First-principles data

Q: What does r²SCAN give for chromium iron silicide (CrFe11Si4) (No. 99)?
A: The formation energy per atom is -0.15 eV/atom.

Q: What does HSE06+D3 give for Cu3NbS2Te2 (No. 35)?
A: The formation energy per atom is -0.46 eV/atom.

Q: What does r2SCAN+rVV10 give for platinum bismuth selenide (Pt3Bi4Se2) (No. 157)?
A: The formation energy per atom is -0.28 eV/atom.

Q: What does r²SCAN give for potassium technetium arsenide (KTc3As2) (No. 12)?
A: The formation energy per atom is -0.34 eV/atom.

Task: estimate the r²SCAN result for Mg2InPN4 (Pc).
Answer: formation energy per atom -0.85 eV/atom

Task: estimate the r2SCAN+rVV10 result for barium tantalum oxide (Ba3Ta2O7) (No. 139).
Answer: formation energy per atom -3.17 eV/atom

Task: estimate the r²SCAN result for ScMnSi (P-62m).
Answer: formation energy per atom -0.67 eV/atom

Q: What does r²SCAN give for ordered Hf0.75Zr0.25N (No. 194)?
A: The formation energy per atom is -1.91 eV/atom.